{"formula": "orthorhombic perovskite NaSbO3", "xc": "r2SCAN shifted to the HSE06 gap", "optical absorption edge at 1 μm⁻¹ (direct transitions only) [eV]": 3.71, "theoretical energy difference ΔE (absorption onset minus band gap) [eV]": 0.69, "optical absorption edge at 10 μm⁻¹ (direct transitions only) [eV]": 4.05, "absorption coefficient at 589 nm from direct transitions [per μm]": 0.00, "theoretical maximum power conversion efficiency of a 0.5 μm thick solar cell from direct absorption [%]": 0.6}
{"formula": "Ba2Pb(AsO4)2", "sg": "R-3m", "xc": "r2SCAN shifted to the HSE06 gap", "optical absorption edge at 1 μm⁻¹ (direct transitions only) [eV]": 5.56, "theoretical energy difference ΔE (absorption onset minus band gap) [eV]": 0.22, "optical absorption edge at 10 μm⁻¹ (direct transitions only) [eV]": 5.73, "absorption coefficient at 589 nm from direct transitions [per μm]": 0.00, "theoretical maximum power conversion efficiency of a 0.5 μm thick solar cell from direct absorption [%]": 0.0}
{"formula": "NaPbF5", "sg": "C2/c", "xc": "r2SCAN shifted to the HSE06 gap", "optical absorption edge at 1 μm⁻¹ (direct transitions only) [eV]": 5.40, "theoretical energy difference ΔE (absorption onset minus band gap) [eV]": 0.51, "optical absorption edge at 10 μm⁻¹ (direct transitions only) [eV]": 5.80, "absorption coefficient at 589 nm from direct transitions [per μm]": 0.00, "theoretical maximum power conversion efficiency of a 0.5 μm thick solar cell from direct absorption [%]": 0.0}
{"formula": "Br6 Ge1 Li2 Sn1", "sg": "#146", "xc": "r2SCAN+rVV10 shifted to the HSE06 gap", "optical absorption edge at 1 μm⁻¹ (direct transitions only) [eV]": 3.75, "theoretical energy difference ΔE (absorption onset minus band gap) [eV]": 0.11, "optical absorption edge at 10 μm⁻¹ (direct transitions only) [eV]": 3.95, "absorption coefficient at 589 nm from direct transitions [per μm]": 0.00, "theoretical maximum power conversion efficiency of a 0.5 μm thick solar cell from direct absorption [%]": 0.4}
{"formula": "Hf2ON2", "sg": "P1", "xc": "r2SCAN shifted to the HSE06 gap", "optical absorption edge at 1 μm⁻¹ (direct transitions only) [eV]": 3.70, "theoretical energy difference ΔE (absorption onset minus band gap) [eV]": 0.53, "optical absorption edge at 10 μm⁻¹ (direct transitions only) [eV]": 4.20, "absorption coefficient at 589 nm from direct transitions [per μm]": 0.00, "theoretical maximum power conversion efficiency of a 0.5 μm thick solar cell from direct absorption [%]": 1.0}
{"formula": "LiCmF4", "sg": "#88", "xc": "r2SCAN shifted to the HSE06 gap", "optical absorption edge at 1 μm⁻¹ (direct transitions only) [eV]": 7.56, "theoretical energy difference ΔE (absorption onset minus band gap) [eV]": 0.05, "optical absorption edge at 10 μm⁻¹ (direct transitions only) [eV]": 7.81, "absorption coefficient at 589 nm from direct transitions [per μm]": 0.00, "theoretical maximum power conversion efficiency of a 0.5 μm thick solar cell from direct absorption [%]": 0.0}
{"formula": "C9H8N2O7S", "sg": "P-1", "xc": "r2SCAN+rVV10 shifted to the HSE06 gap", "optical absorption edge at 1 μm⁻¹ (direct transitions only) [eV]": 2.85, "theoretical energy difference ΔE (absorption onset minus band gap) [eV]": 0.03, "optical absorption edge at 10 μm⁻¹ (direct transitions only) [eV]": 2.93, "absorption coefficient at 589 nm from direct transitions [per μm]": 0.00, "theoretical maximum power conversion efficiency of a 0.5 μm thick solar cell from direct absorption [%]": 6.2}
{"formula": "Cs1 Na2 Nb1 O4", "sg": "#121", "xc": "r2SCAN shifted to the HSE06 gap", "optical absorption edge at 1 μm⁻¹ (direct transitions only) [eV]": 6.09, "theoretical energy difference ΔE (absorption onset minus band gap) [eV]": 0.63, "optical absorption edge at 10 μm⁻¹ (direct transitions only) [eV]": 6.70, "absorption coefficient at 589 nm from direct transitions [per μm]": 0.00, "theoretical maximum power conversion efficiency of a 0.5 μm thick solar cell from direct absorption [%]": 0.0}